According to GGA-PBE, CuPt-ordered In0.5Ga0.5As [R3m] has an enthalpy of formation of -0.27 eV/atom.